Calculated properties

N at the Σ9 (111)/(-1-15)[1-10] asymmetric tilt grain boundary in fcc Cu, one solute atom per 1.00 nm²
functional: r²SCAN
remark: only its sign was checked against measurements
Rice-Wang change in work of separation per solute atom, solute left in its as-cleaved position (negative if embrittling): -0.16 eV
change in work of separation per unit area (solute left in its as-cleaved position): -0.03 J m-2

Cl substituting for Cu at the coincidence interface of Al-terminated θ-CuAl2(001) with two sheets of graphene, one solute atom per 1.08 nm², matched at 3:20 surface cells, rotated by 15°, graphene strained by 3.5% and -0.4%
functional: r2SCAN+rVV10
remark: the same calculation in r2SCAN missed its lab check; an idealized interface, with no sites tried inside the graphene
change in ideal work of separation per segregant atom, Rice-Wang thermodynamic model, segregant on the CuAl2 fracture surface (negative if embrittling): -0.61 eV
change in interfacial work of separation ΔW_sep per area, solute on the CuAl2 side after fracture: -0.09 J m-2

Cu substituting for Co at the coincidence interface of Si-terminated CoSi2(111) with Ta-terminated WC-type TaN(0001), solute coverage 1 atom per 0.86 nm², 7:12 coincidence cell, 10.9° rotation, TaN strained -2.2% and -2.2%
functional: GGA-PBEsol
remark: the same calculation in r2SCAN missed its lab check; an idealized interface, with no sites tried inside the TaN; the conductor would break within itself first
change in ideal work of separation per segregant atom, Rice-Wang thermodynamic model, segregant on the TaN fracture surface (negative if embrittling): 0.53 eV

P substituting for Al at the Σ3 (112)[1-10] symmetric tilt grain boundary in L1_2 Al3Sc, one segregated atom for every 1.64 nm² of boundary
functional: GGA-PBEsol
remark: not checked against measurements; the cut leaves faces that lie above the crystal's plain ones
Rice-Wang change in work of separation per solute atom, solute left in its as-cleaved position (negative if embrittling): -0.42 eV

interstitial F at the (211) twin boundary in θ-CuAl2, one solute atom per 0.74 nm²
functional: RPBE
remark: not checked against measurements
Rice-Wang change in work of separation per solute atom, solute left in its as-cleaved position (negative if embrittling): -1.05 eV

Co at the Rh/TiN coincidence phase boundary with (111) planes facing each other and Ti-terminated TiN, solute coverage 1 atom per 1.00 nm², 16:13 coincidence cell, 13.9° rotation, TiN strained -0.4% and -0.4%
functional: r²SCAN
remark: this method missed its lab check; an idealized interface, with no sites tried inside the TiN; the conductor would break within itself first
change in ideal work of separation per segregant atom, Rice-Wang thermodynamic model, segregant on the TiN fracture surface (negative if embrittling): 0.55 eV
change in interfacial work of separation ΔW_sep per area, solute on the TiN side after fracture: 0.09 J m-2

C at the Σ5 (001) twist grain boundary in fcc Rh, one solute atom per 0.72 nm²
functional: RPBE
remark: only its sign in r2SCAN was checked against measurements
Rice-Wang strengthening energy per solute atom (positive = strengthening, negative = embrittling), solute in its most stable site on either fracture surface: -0.93 eV

oxygen at the coincidence-lattice interface of molybdenum (110) with the nitrogen-terminated (111) face of TiN, solute coverage 1 atom per 0.98 nm², 14:13 coincidence cell, 0.8° rotation, TiN strained 0.2% and -2.7%
functional: r²SCAN
remark: this method missed its lab check; an idealized interface, with no sites tried inside the TiN; the fracture surfaces are metastable
solute-induced change in the work of separation per solute atom in the Rice-Wang model, solute on the Mo side after fracture (negative = embrittling): -2.34 eV
change in ideal work of separation per area, solute remaining on the Mo surface: -0.38 J m-2

aluminum at the coincidence-lattice interface of ruthenium (0001) with the titanium-terminated (111) face of TiN, solute coverage 1 atom per 1.01 nm², 16:13 coincidence cell, 13.9° rotation, TiN strained 0.3% and 0.3%
functional: RPBE
remark: the same calculation in r2SCAN missed its lab check; an idealized interface, with no sites tried inside the TiN; the conductor would break within itself first
change in ideal work of separation per segregant atom, Rice-Wang thermodynamic model, segregant on the TiN fracture surface (negative if embrittling): 0.91 eV

Ti_Rh at the Σ3 (111)[1-10] STGB in CsCl-type RhAl, one segregated atom for every 0.61 nm² of boundary
functional: GGA-PBEsol
remark: not checked against measurements; the fracture surfaces are metastable
Rice-Wang change in work of separation per solute atom, solute left in its as-cleaved position (negative if embrittling): -0.60 eV

Ag at the coincidence interface of Cu(111) with Al-terminated wurtzite AlN(0001), one solute atom per 0.72 nm², matched at 13:9 surface cells, rotated by 13.9°, AlN strained by -2.2% and -2.2%
functional: RPBE
remark: the same calculation in r2SCAN missed its lab check; an idealized interface, with no sites tried inside the AlN; the conductor would break within itself first; includes a transfer of charge that parted faces wouldn't have
change in ideal work of separation per segregant atom, Rice-Wang thermodynamic model, segregant on the AlN fracture surface (negative if embrittling): -0.69 eV

W at the coincidence interface of Ru(0001) with two sheets of graphene, one solute atom per 0.82 nm², matched at 13:16 surface cells, rotated by 13.9°, graphene strained by -1% and -1%
functional: r2SCAN+rVV10
remark: the same calculation in r2SCAN missed its lab check; an idealized interface, with no sites tried inside the graphene
Rice–Wang ΔW_sep per solute atom (solute on the graphene fracture surface, < 0 if embrittling): 8.37 eV
change in the work of separation per area (solute on the graphene fracture surface): 1.64 J/m²

In at the Σ9 (221)[1-10] symmetric tilt grain boundary in bcc Mo, one solute atom per 0.89 nm²
functional: r²SCAN
remark: only its sign was checked against measurements
Rice-Wang strengthening energy per solute atom (positive = strengthening, negative = embrittling), solute in its most stable site on either fracture surface: -1.36 eV
segregation-induced change in ideal work of fracture per unit area, solute at its most stable site on either fracture surface: -0.24 J m-2

interstitial C at the Σ9 (221)[1-10] symmetric tilt grain boundary in fluorite CoSi2, one segregated atom for every 1.27 nm² of boundary
functional: RPBE
remark: not checked against measurements
Rice-Wang change in work of separation per solute atom, solute left in its as-cleaved position (negative if embrittling): 0.25 eV

C at the coincidence interface of Cu(001) with TiN(001), one solute atom per 0.83 nm², matched at 13:9 surface cells, rotated by 33.7°, TiN strained by 1.5% and 1.5%
functional: RPBE
remark: the same calculation in r2SCAN missed its lab check; an idealized interface, with no sites tried inside the TiN
change in ideal work of separation per segregant atom, Rice-Wang thermodynamic model, segregant on the TiN fracture surface (negative if embrittling): 0.68 eV

O at the coincidence interface of W(001) with TiN(001), one solute atom per 0.80 nm², matched at 8:9 surface cells, rotated by 45°, TiN strained by -0.2% and -0.2%
functional: GGA-PBEsol
remark: the same calculation in r2SCAN missed its lab check; an idealized interface, with no sites tried inside the TiN
change in ideal work of separation per segregant atom, Rice-Wang thermodynamic model, segregant on the TiN fracture surface (negative if embrittling): 0.36 eV

Ru at the coincidence interface of Cu(111) with O-terminated α-quartz SiO2(0001), one solute atom per 0.66 nm², matched at 4:1 surface cells, rotated by 0°, SiO2 strained by 2.8% and 2.8%
functional: RPBE
remark: the same calculation in r2SCAN missed its lab check; an idealized interface, with no sites tried inside the SiO2; the conductor would break within itself first; the bare oxygen-rich face may have a lower form
solute-induced change in the work of separation per solute atom in the Rice-Wang model, solute on the Cu side after fracture (negative = embrittling): -0.35 eV

N at the coincidence-lattice interface between Rh(111) and Si-terminated 3C-SiC(111), solute coverage 1 atom per 0.75 nm², 4:3 coincidence cell, 30° rotation, SiC strained 0.7% and 0.7%
functional: GGA-PBEsol
remark: the same calculation in r2SCAN missed its lab check; an idealized interface, with no sites tried inside the SiC; the conductor would break within itself first; includes a transfer of charge that parted faces wouldn't have
change in ideal work of separation per segregant atom, Rice-Wang thermodynamic model, segregant on the SiC fracture surface (negative if embrittling): -2.30 eV

C at the [1-210](20-21) STGB in hcp Ru (tilt axis [1-210], boundary plane (20-21)), one segregated atom for every 0.72 nm² of boundary
functional: RPBE
remark: only its sign in r2SCAN was checked against measurements
Rice-Wang strengthening energy per solute atom (positive = strengthening, negative = embrittling), solute in its most stable site on either fracture surface: -0.79 eV

Ni-substituting P at the [001] symmetric tilt Σ5 (210) grain boundary in CsCl-type NiAl, one segregated atom for every 0.73 nm² of boundary
functional: RPBE
remark: not checked against measurements
Rice-Wang strengthening energy per solute atom (positive = strengthening, negative = embrittling), solute in its most stable site on either fracture surface: -1.86 eV

Al-doped Ir Σ5 (310)[001] symmetric tilt grain boundary (fcc), one segregated atom for every 0.94 nm² of boundary
functional: r²SCAN
remark: only its sign was checked against measurements
Rice-Wang strengthening energy per solute atom (positive = strengthening, negative = embrittling), solute in its most stable site on either fracture surface: -0.71 eV
segregation-induced change in ideal work of fracture per unit area, solute at its most stable site on either fracture surface: -0.12 J m-2

interstitial C at the coincidence interface of C54 TiSi2(001) with Si-terminated 3C-SiC(111), one solute atom per 0.59 nm², matched at 3:7 surface cells, rotated by 10.7°, SiC strained by 1.6% and 1%, with a the shortest axis and c the longest
functional: r²SCAN
remark: this method missed its lab check; an idealized interface, with no sites tried inside the SiC; includes a transfer of charge that parted faces wouldn't have
change in ideal work of separation per segregant atom, Rice-Wang thermodynamic model, segregant on the SiC fracture surface (negative if embrittling): 0.90 eV
change in interfacial work of separation ΔW_sep per area, solute on the SiC side after fracture: 0.24 J m-2

interstitial F at the (114)[1-10] symmetric tilt grain boundary in C11b WSi2, one solute atom per 0.82 nm²
functional: GGA-PBEsol
remark: not checked against measurements
Rice-Wang strengthening energy per solute atom (positive = strengthening, negative = embrittling), solute in its most stable site on either fracture surface: -3.47 eV

interstitial H at the coincidence interface of C54 TiSi2(001) with Ru(0001), solute areal density 1/(0.79 nm²), lattice-matched with 1:3 surface cells at a relative rotation of 29.9°, Ru lattice strained 2% and 1.4%, lattice parameters ordered a < b < c
functional: r²SCAN
remark: this method missed its lab check; an idealized interface, with no sites tried inside the Ru; the conductor would break within itself first
change in ideal work of separation per segregant atom, Rice-Wang thermodynamic model, segregant on the TiSi2 fracture surface (negative if embrittling): -0.67 eV
change in interfacial work of separation ΔW_sep per area, solute on the TiSi2 side after fracture: -0.14 J m-2